An In atom (bonded to 6 O; 3.54 Å from the defect) at an O vacancy holding one H (charge +1; as H on metal; the missing O was bonded to 2 In and 2 Ga; nearest metals Ga at 1.8 Å, Ga at 2.1 Å, In at 2.5 Å, In at 2.6 Å and In at 3.6 Å) in amorphous 3:2:1 indium-gallium-zinc oxide was studied in r2SCAN meta-GGA (remark: such values missed their lab check, which had only other elements; a learned potential made the glass), where its C_Q(¹¹⁵In) equals 160 MHz and its electric-field-gradient (EFG) asymmetry η equals 0.44. Within r2SCAN meta-GGA, an In atom (bonded to 6 O; 3.46 Å from the defect) at an O vacancy (charge +2; the missing O was bonded to 4 In; nearest metals In at 2.1 Å, In at 2.1 Å, In at 2.6 Å, In at 3.0 Å and In at 3.5 Å) in amorphous In2O3 (remark: such values missed their lab check, which had only other elements; a learned potential made the glass) is found to have a C_Q(¹¹⁵In) of 331 MHz and an electric-field-gradient (EFG) asymmetry η of 0.25. Within HSE06 on r2SCAN geometries, an In atom (bonded to 6 O; 2.82 Å from the defect) at interstitial H (charge +1; as a hydroxyl; nearest metals In at 2.4 Å, In at 2.6 Å, In at 2.6 Å, In at 2.8 Å and In at 2.9 Å) in non-crystalline In-Ga oxide of metal composition In:Ga = 3:1 (remark: such values missed their lab check, which had only other elements; a learned potential made the glass) is found to have a C_Q(¹¹⁵In) of -208 MHz. Within LAK on r2SCAN geometries, an In atom (bonded to 6 O; 3.19 Å from the defect) at interstitial H (charge +1; as a hydroxyl; nearest metals Ga at 2.5 Å, In at 2.9 Å, In at 2.9 Å, Ga at 3.0 Å and Ga at 3.2 Å) in non-crystalline In-Ga oxide of metal composition In:Ga = 1:2 (remark: such values missed their lab check, which had only other elements; a learned potential made the glass; the structure isn't a minimum in HSE06; the sign means little, as η is near 1) is found to have a C_Q(¹¹⁵In) of 187 MHz. Within r2SCAN meta-GGA, an In atom (bonded to 6 O; 3.84 Å from the defect) at an O vacancy with one H 3.5 Å away (charge -1; as H on metal; the missing O was bonded to 2 In and 1 Ga; the metals nearest to the vacant site are In at 1.7 Å, In at 1.8 Å, In at 2.1 Å, In at 3.0 Å and In at 3.6 Å) in amorphous 4:1:1 indium-gallium-zinc oxide (remark: such values missed their lab check, which had only other elements; a learned potential made the glass; it may ionize in a larger cell; metals trap two of the electrons, and in HSE06 such forms are almost never as stable as charge +1) is found to have a C_Q(¹¹⁵In) of -177 MHz and an electric-field-gradient (EFG) asymmetry η of 0.36. Within HSE06 on r2SCAN geometries, an In atom (bonded to 6 O at 2.01 to 2.32 Å) in non-crystalline In-Ga oxide of metal composition In:Ga = 2:1 (defect-free, quenched sample 6) (remark: such values missed their lab check, which had only other elements; a learned potential made the glass) is found to have a C_Q(¹¹⁵In) of -388 MHz. Within HSE06 on r2SCAN geometries, an In atom (bonded to 6 O at 2.11 to 2.44 Å) in non-crystalline In-Zn oxide of metal composition In:Zn = 5:1 (defect-free, quenched sample 7) (remark: such values missed their lab check, which had only other elements; a learned potential made the glass) is found to have a C_Q(¹¹⁵In) of -184 MHz. Within HSE06 on r2SCAN geometries, an In atom (bonded to 6 O; 2.75 Å from the defect) (the lower in coupling of 2 such) at interstitial H (charge -1; as a hydroxyl; nearest metals In at 2.4 Å, In at 2.7 Å, In at 2.7 Å, In at 2.8 Å and Zn at 2.8 Å) in non-crystalline In-Zn oxide of metal composition In:Zn = 2:1 (remark: such values missed their lab check, which had only other elements; a learned potential made the glass; the structure isn't a minimum in HSE06; it may ionize in a larger cell; metals trap two of the electrons, and in HSE06 such forms are almost never as stable as charge +1) is found to have a C_Q(¹¹⁵In) of -182 MHz. An In atom (bonded to 5 O and 1 H; to 5 O without the defect; 1.95 Å from the defect) at interstitial H (charge -1; as H on metal; nearest metals Zn at 1.9 Å, In at 1.9 Å, In at 2.1 Å, In at 3.1 Å and In at 3.2 Å) in amorphous In-Ga-Zn oxide (In:Ga:Zn = 3:1:1) was studied in r2SCAN meta-GGA (remark: such values missed their lab check, which had only other elements; a learned potential made the glass; usually not the lowest form at this charge; includes a lasting rearrangement of the glass), where its C_Q(¹¹⁵In) equals -233 MHz and its electric-field-gradient (EFG) asymmetry η equals 0.81. An In atom (bonded to 6 O; to 5 O without the defect; 2.83 Å from the defect) at an O vacancy holding two H (charge +2; as one H on metal and a hydroxyl; the missing O was bonded to 2 Ga and 1 Zn; nearest metals Ga at 1.8 Å, Zn at 1.9 Å, Ga at 2.8 Å, Ga at 3.2 Å and In at 3.5 Å) in amorphous 10:1:1 indium-gallium-zinc oxide was studied in r2SCAN meta-GGA (remark: such values missed their lab check, which had only other elements; a learned potential made the glass), where its C_Q(¹¹⁵In) equals -330 MHz and its electric-field-gradient (EFG) asymmetry η equals 0.48. An In atom (bonded to 5 O at 2.07 to 2.26 Å) in amorphous In-Zn oxide (In:Zn = 1:3) (defect-free, quenched sample 7) was studied in HSE06 on r2SCAN geometries (remark: such values missed their lab check, which had only other elements; a learned potential made the glass), where its C_Q(¹¹⁵In) equals -209 MHz. Within LAK on r2SCAN geometries, an In atom (bonded to 6 O; 3.59 Å from the defect) at an O vacancy (charge +2; the missing O was bonded to 2 In and 2 Ga; nearest metals Ga at 2.4 Å, In at 2.5 Å, Ga at 2.6 Å, In at 2.9 Å and In at 3.6 Å) in amorphous 2:3:1 indium-gallium-zinc oxide (remark: such values missed their lab check, which had only other elements; a learned potential made the glass; the sign means little, as η is near 1) is found to have a C_Q(¹¹⁵In) of -194 MHz.